Calculations on tetragonal Pt5 Ta4 Zn1 [P4/mmm, no. 123] with r²SCAN yield a ρλ along the worst axis of 21.9 ×10⁻¹⁶ Ω m².

Calculations on Zr4Rh3Au [Imm2] with r²SCAN yield a ρλ along the worst axis of 17.6 ×10⁻¹⁶ Ω m².

Calculations on monoclinic Mo3 Sc2 Si4 [P2₁/c, no. 14] with r²SCAN yield a ρλ along the worst axis of 65.4 ×10⁻¹⁶ Ω m².

Calculations on Mg5Rh2AgIn2 [P4/mbm] with r²SCAN yield a ρλ along the worst axis of 35.3 ×10⁻¹⁶ Ω m².

With r²SCAN, we obtain for orthorhombic Ga2 Nb1 V5 [Pbam, no. 55] a ρλ along the worst axis of 20.4 ×10⁻¹⁶ Ω m² and a transport spin polarisation of -3 %.

Calculations on Ni12AlSn3 [P4/mmm] with r²SCAN yield a ρλ along the worst axis of 50.8 ×10⁻¹⁶ Ω m² and a transport spin polarisation of 25 %.

With r2SCAN+U, we obtain for A-site-ordered BaPrMn₂O₆ a ρλ along the worst axis of 31.0 ×10⁻¹⁶ Ω m² and a transport spin polarisation of 100 %.

Calculations on tetragonal ordered CaPt₂Sn₀.₅Ge₁.₅ [P4̄m2, no. 115] with r²SCAN yield a ρλ along the worst axis of 45.2 ×10⁻¹⁶ Ω m².

With r²SCAN, we obtain for La4PtSn8 [Pmm2] a ρλ along the worst axis of 118 ×10⁻¹⁶ Ω m².

With r²SCAN, we obtain for orthorhombic Mn1 Ni14 Zn1 [Amm2, no. 38] a ρλ along the worst axis of 10.7 ×10⁻¹⁶ Ω m² and a transport spin polarisation of 62 %.

Calculations on tetragonal Au1 La1 Pd6 [P4/mmm, no. 123] with r²SCAN yield a ρλ along the worst axis of 25.8 ×10⁻¹⁶ Ω m².

Calculations on trigonal Ag1 Cl6 In1 Na1 [P312, no. 149] with r2SCAN+rVV10 yield a ρλ along the worst axis of 82.0 ×10⁻¹⁶ Ω m² and a transport spin polarisation of -100 %.

With r²SCAN, we obtain for orthorhombic La2 Pt1 Zn3 [Pmm2, no. 25] a ρλ along the worst axis of 26.8 ×10⁻¹⁶ Ω m².

With r²SCAN, we obtain for tetragonal ordered SrAg₂Ga₀.₅Al₁.₅ [P4̄m2, no. 115] a ρλ along the worst axis of 23.5 ×10⁻¹⁶ Ω m².

Calculations on Sc2SbTe [P63/mmc] with r2SCAN+rVV10 yield a ρλ along the worst axis of 42.2 ×10⁻¹⁶ Ω m².

With r²SCAN, we obtain for tetragonal Au5 Bi1 Zn1 [P4/mmm, no. 123] a ρλ along the worst axis of 17.3 ×10⁻¹⁶ Ω m².

With r²SCAN, we obtain for rhombohedral Pt3 Sn4 [R3̄m, no. 166] a ρλ along the worst axis of 23.1 ×10⁻¹⁶ Ω m².

Calculations on orthorhombic In1 La1 Sn1 Y1 [Amm2, no. 38] with r²SCAN yield a ρλ along the worst axis of 52.6 ×10⁻¹⁶ Ω m² and a transport spin polarisation of 35 %.

With r²SCAN, we obtain for tetragonal Ag4 Cu3 [I4/mmm, no. 139] a ρλ along the worst axis of 9.47 ×10⁻¹⁶ Ω m².

With r²SCAN, we obtain for hexagonal Lu1 Pd1 Sn1 [P6̄2m, no. 189] a ρλ along the worst axis of 37.3 ×10⁻¹⁶ Ω m².

Calculations on hexagonal Al3 Au1 Ge2 Y3 [P6̄2m, no. 189] with r²SCAN yield a ρλ along the worst axis of 32.5 ×10⁻¹⁶ Ω m².

Calculations on orthorhombic Nb1 O4 Ti1 [Cmmm, no. 65] with r2SCAN+U yield a ρλ along the worst axis of 38.4 ×10⁻¹⁶ Ω m² and a transport spin polarisation of 92 %.

With r²SCAN, we obtain for Mg2Pd4SnBi [R-3m] a ρλ along the worst axis of 12.4 ×10⁻¹⁶ Ω m².

Calculations on orthorhombic Pt4 Sc2 Si3 [Cmce, no. 64] with r²SCAN yield a ρλ along the worst axis of 26.5 ×10⁻¹⁶ Ω m².

Calculations on TbNiAl [P-62m] with r²SCAN yield a ρλ along the worst axis of 21.7 ×10⁻¹⁶ Ω m².

Calculations on monoclinic Au1 Zn2 Zr2 [C2/m, no. 12] with r²SCAN yield a ρλ along the worst axis of 23.0 ×10⁻¹⁶ Ω m².

With r²SCAN, we obtain for Zr2Pd2AgAuIn2 [P-4m2] a ρλ along the worst axis of 17.6 ×10⁻¹⁶ Ω m².

With r²SCAN, we obtain for orthorhombic Ga7 Pd2 Y3 [Cmmm, no. 65] a ρλ along the worst axis of 36.8 ×10⁻¹⁶ Ω m².

Calculations on SrY2Ni4Ga2 [C2/m] with r²SCAN yield a ρλ along the worst axis of 28.1 ×10⁻¹⁶ Ω m².

Calculations on hexagonal La1 Sc6 Y1 [P6̄m2, no. 187] with r²SCAN yield a ρλ along the worst axis of 37.1 ×10⁻¹⁶ Ω m² and a transport spin polarisation of -51 %.

With r2SCAN+rVV10, we obtain for orthorhombic S3 Sn1 Ta1 [Pnma, no. 62] a ρλ along the worst axis of 154 ×10⁻¹⁶ Ω m².

Calculations on tetragonal ordered Mg₀.₅Zn₂.₅Pd₂ [P4/mmm, no. 123] with r²SCAN yield a ρλ along the worst axis of 17.5 ×10⁻¹⁶ Ω m².